{"formula": "clean Cu(111)", "case": "full inhibitor layer of 1,2-ethanedithiol (bound by ethanedithiol → C2H5S2* + ½ H2), 1.48 nm² supercell, coverage of 6.1 molecules/nm²", "xc": "r2SCAN+rVV10", "mean interatomic distance of the S-Cu bonds to the surface [Å]": 2.31, "mean net Bader charge of the largest adsorbed fragment per molecule [e]": -0.41, "dipole moment change per cell with respect to the uninhibited surface (positive end outward = positive) [e Å]": 0.31}